Calculated properties

Hf3Ti5Si8 (Pm), neutral Ti-on-Hf antisite (site 1 of 3), 32-atom cell / DFT (PBEsol) / mean density of states in a window of roughly ±0.4 eV centred on EF: 0.380 states/eV per atom
tetragonal Ag4Au (I4/m) / EAM (force field) / isotropic shear modulus μ (Hill approximation): 33.09 GPa / VRH Young's modulus: 89.83 GPa / C11: 140.0 GPa / C12: 80.76 GPa / C13: 93.44 GPa / C33: 128.7 GPa
tetragonal PdS8V4 (I-4m2), neutral missing S atom (Va_S) (4-fold site), 26-atom cell / DFT (r2SCAN) / mean density of states in a window of roughly ±0.4 eV centred on EF: 0.478 states/eV per atom / spin polarisation of the electronic states near the Fermi level: 49.94 % / total magnetic moment per cell: 10.19 Bohr magnetons / maximum local spin moment: 1.524 Bohr magnetons
TiNb (I4/mmm), neutral Nb vacancy (site 2 of 2), 32-atom cell / HSE03 / mean density of states in a window of roughly ±0.4 eV centred on EF: 1.277 states/eV per atom
tetragonal In5IrZr (P4/mmm), neutral missing In atom (v_In) (12-fold site), 28-atom cell, from the pure elements / DFT (r2SCAN) / energy of formation: 0.36 eV
cubic AlCu4Sc (F-43m) / DFT-LDA / mean density of states in a window of roughly ±0.4 eV centred on EF: 0.289 states/eV per atom
orthorhombic GaNb6Ti (Amm2), Ta at the Ti position (Ta_Ti), 1 in 4 / DFT (PBEsol) / mean density of states in a window of roughly ±0.4 eV centred on EF: 0.992 states/eV per atom
tetragonal Ir2NiZr (P4/mmm), Fe at the Ni position (Fe_Ni), 1 in 8 / MACE-MPA-0 (machine-learned potential) / energy of substitution: 0.64 eV